Calculated properties

We ran r²SCAN shifted to the HSE06 gap on Rb3KCu2F9 (P-3m1) and found that its ordinary refractive index at 589 nm is 1.40 and its c-axis refractive index at 589 nm is 1.45. We ran r²SCAN shifted to the HSE06 gap on ZrGeO4 (I41/a) and found that its ordinary refractive index at 589 nm is 2.08 and its c-axis refractive index at 589 nm is 2.03. When LiAuI₂ (R3̄m) is calculated with r²SCAN shifted to the HSE06 gap with spin–orbit coupling, the ordinary refractive index at 589 nm is 1.98 and the c-axis refractive index at 589 nm is 2.50. When TmFeO₃ (Pnma) is calculated with r²SCAN+U shifted to the HSE06 gap, the a-axis refractive index at 589 nm is 2.27, the refractive index at 589 nm for light polarized along b is 2.21 and the c-axis refractive index at 589 nm is 2.25. When chalcopyrite LiAlTe₂ is calculated with r²SCAN+rVV10 shifted to the HSE06 gap, the ordinary refractive index at 589 nm is 2.55 and the c-axis refractive index at 589 nm is 2.57. We ran r²SCAN shifted to the HSE06 gap on FeAsS (P2₁/c) and found that its refractive index at 589 nm for light polarized along b is 4.68, its index of refraction at 589 nm for light polarized 3° from the c-axis is 5.26 and its n(589 nm) nearly ⊥ bc is 5.39. When Cu(SO₄)₂ (C2/m) is calculated with r²SCAN+rVV10 shifted to the HSE06 gap, the index of refraction at 589 nm for light polarized 46° from the c-axis is 0.12, the refractive index at 589 nm for light polarized along b is 1.83 and the refractive index at 589 nm in a direction 40° from the a axis is 4.72. When NaLiPbF₆ (P3̄1c) is calculated with r²SCAN shifted to the HSE06 gap, the ordinary refractive index at 589 nm is 1.52 and the c-axis refractive index at 589 nm is 1.48. We ran r²SCAN shifted to the HSE06 gap on Li2TlF5 (Cmcm) and found that its a-axis refractive index at 589 nm is 1.48, its refractive index at 589 nm for light polarized along b is 1.50 and its c-axis refractive index at 589 nm is 1.56. When K₂BaCr₂O₈ (R3̄m) is calculated with r²SCAN shifted to the HSE06 gap, the ordinary refractive index at 589 nm is 2.01 and the c-axis refractive index at 589 nm is 1.99. We ran r²SCAN+U shifted to the HSE06 gap on Ba₃SrFe₂O₉ (P3̄m1) and found that its ordinary refractive index at 589 nm is 4.24 and its c-axis refractive index at 589 nm is 4.27. When α-rhombohedral B is calculated with r²SCAN shifted to the HSE06 gap, the ordinary refractive index at 589 nm is 3.26 and the c-axis refractive index at 589 nm is 2.82. Measurements on B (phase not stated) find a refractive index of 3.4.